## ZrHfCN in Cm
PET-MAD-S 1.6 (machine-learned potential) results
V/N: 12.3 Å³ per atom